formula & space group & case & theory & remark & substitutional energy [eV] \\
\hline
YSc$_2$N$_3$ & C2/m & S$_{N}$ (site 1 of 2), 1 in 15 & DFT (PBE) & doubtful & 0.30 \\
InGaP2 & R3m & Zn substituting for In (site 1 of 2), 1 in 8 & MACE-MPA-0 (machine-learned potential) & - & -0.32 \\
Sc$_2$MnSe$_4$ & I4$_1$/amd & Zn$_{Mn}$, 1 in 4 & DFT (LDA) & doubtful: it includes the strain energy of another functional's geometry & -0.92 \\
Hf3TiO8 & Fmm2 & Ta substituting for Hf (4-fold site), 1 in 6 & DFT (PBE) & doubtful: it includes the strain energy of another functional's geometry & 2.66 \\
PtInGa & F-43m & Ni$_{Pt}$, 1 in 8 & PET-OMat-S (machine-learned potential) & - & 0.98 \\
PbCdTe$_2$ & R3m & Au$_{Cd}$, 1 in 7 & r2SCAN+D3(BJ) & doubtful & 1.19 \\
SrCaTi2O6 & I-42m & Ba substituting for Sr, 1 in 4 & DFT (r2SCAN) & - & 0.54 \\
Ag2ClBr & R-3m & Hg substituting for Ag, 1 in 14 & DFT (LDA) & doubtful & 0.42 \\
SnSi$_5$C$_6$ & P3m1 & P$_{Si}$ (site 1 of 5), 1 in 15 & DFT (PBE) & - & 1.85 \\
Ga$_4$TeSe$_3$ & P3m1 & As$_{Se}$ (site 1 of 3), under +2.4% of biaxial strain in the (0001) plane, 1 in 12 & PBE+D3(BJ) & doubtful & 1.09 \\
AgCuAl$_3$ & P3m1 & Li$_{Ag}$, 1 in 6 & PET-OMat-S (machine-learned potential) & - & -0.12 \\
Pb6S5Se & P2/m & Ge substituting for Pb (site 1 of 4), 1 in 12 & PET-OMAD-S (machine-learned potential) & - & 0.76 \\
thortveitite (Sc2Si2O7) & C2/m & Sn substituting for Sc, 1 in 10 & MACE-MPA-0 (machine-learned potential) & - & 5.76 \\
SnSSe & I4$_1$md & Bi$_{Sn}$, 1 in 8 & DFT (LDA) & - & 0.99 \\
Sb$_4$S$_3$Te$_3$ & - & N$_{S}$ (5-fold site) in a sheet, 1 in 6 & DFT (PBEsol) & doubtful: it includes the strain energy of another functional's geometry & 2.99 \\
C16 Zr$_2$Rh & - & Au$_{Rh}$, 1 in 8 & DFT (PBEsol) & - & 0.34 \\
MgZnSiGeO$_6$ & R3 & Sb$_{Mg}$, 1 in 4 & DFT (PBE) & - & 7.43 \\
Ga7AsSb6 & Cm & Sn substituting for Sb (site 3 of 6), 1 in 18 & revPBE & doubtful: it includes the strain energy of another functional's geometry & 0.76 \\
Mg7ZnS8 & Cmmm & Ag substituting for Mg (site 1 of 4), 1 in 21 & r2SCAN+rVV10 & doubtful: it includes the strain energy of another functional's geometry & 4.14 \\
GaAlN$_2$ & Cm & Si$_{Ga}$ (site 1 of 3), 1 in 9 & r2SCAN+SOC & doubtful: it includes the strain energy of another functional's geometry & 1.03 \\
WMoTe$_4$ & - & Sb$_{Mo}$ in a sheet, 1 in 6 & r2SCAN+rVV10 & doubtful: it includes the strain energy of another functional's geometry & 2.73 \\
δ-MoN & P6$_3$mc & O$_{N}$ (site 2 of 2), 1 in 16 & BLYP & doubtful: it includes the strain energy of another functional's geometry & -1.26 \\
BaHfAl$_4$ & F-43m & Zr$_{Hf}$, 1 in 4 & DFT (r2SCAN) & doubtful: it includes the strain energy of another functional's geometry & -0.60 \\
zinc-blende GaP & F-43m & Te substituting for P, 1 in 16 & DFT (PBE) & doubtful: it includes the strain energy of another functional's geometry & 1.54 \\
CaZnO$_2$ & P3m1 & Cu$_{Ca}$ (site 1 of 3), 1 in 12 & MACE-MPA-0 (machine-learned potential) & - & 4.86 \\
Ge2Si3 & C2/m & Ga substituting for Ge (next to 1 Ge and 3 Si), 1 in 12 & DFT (PBEsol) & doubtful & 0.40 \\
Nb$_2$O$_5$ & Pbam & Sn$_{Nb}$, 1 in 8 & DFT (r2SCAN) & - & 6.48 \\
GeSi$_7$ & R3m & B$_{Si}$ (site 6 of 7), 1 in 28 & MACE-MPA-0 (machine-learned potential) & - & 0.92 \\
HfTiSe$_4$ & - & La$_{Hf}$ in a sheet, 1 in 6 & DFT (r2SCAN) & - & 0.48 \\
NaLiHg & P-6m2 & In substituting for Li, 1 in 12 & DFT (PBEsol) & doubtful: it includes the strain energy of another functional's geometry & -0.15 \\
Ge$_3$Si$_7$ & Cm & P$_{Si}$ (site 6 of 7), 1 in 21 & DFT (r2SCAN) & doubtful: it includes the strain energy of another functional's geometry & 0.41 \\
K$_2$PdCl$_4$ & P4/mmm & Na$_{K}$, 1 in 8 & DFT (PBEsol) & doubtful: it includes the strain energy of another functional's geometry & 0.63 \\